Computed values

- Ag5Sn (C2/m, monoclinic): DFT (r2SCAN) average distance from Ag to its 12 nearest neighbors 2.956 Å
- Nb3Mo5CN7 (Pm), neutral Nb vacancy (site 1 of 3), 32-atom cell: HISS electronic density of states near the Fermi level (within about 0.4 eV) 0.225 states/eV per atom
- Pd2Ge2SeS (P21, monoclinic): DFT (r2SCAN) density ρ 7.206 g/cm³, average nearest-neighbour interatomic distance 2.407 Å, a-axis lattice constant 5.987 Å, unit cell dimension b 5.956 Å, unit cell dimension c 6.064 Å, conventional unit cell angle β 90.71 degrees
- Ta4NbV2 (P21/m, monoclinic): PET-OMat-S (machine-learned potential) cell volume per atom 17.0 Å³ per atom
- CaTaNbRu3 (I4/mmm, tetragonal): DFT-PBEsol electronic density of states near the Fermi level (within about 0.4 eV) 0.587 states/eV per atom, isotropic shear modulus μ (Hill approximation) 78.55 GPa, Hill-averaged Young's modulus 201.1 GPa, maximum phonon frequency at Γ (simulation cell) 263.5 1/cm, ΔH_mix relative to CaNb2Ru3 (P4/mmm) and CaTa2Ru3 (P4/mmm) 0.441 meV per atom, isotropic Poisson ratio (VRH) 0.280
- BaEu2NiO5 (Immm), Rb substituting for Ba, 1 in 4: DFT (r2SCAN) (remark: doubtful: it includes the strain energy of another functional's geometry) substitutional energy 2.98 eV
- CuAsO4 (I-4), Zn substituting for Cu, 1 in 4: r2SCAN+D3(BJ)-ATM total spin moment ms of the cell 1 Bohr magnetons, highest spin moment of any atom 0.159 Bohr magnetons
- Ta4Nb4AsP7 (Cm), Hf substituting for Ta (site 2 of 4), 1 in 8: hybrid DFT (HSE06) substitutional energy -0.19 eV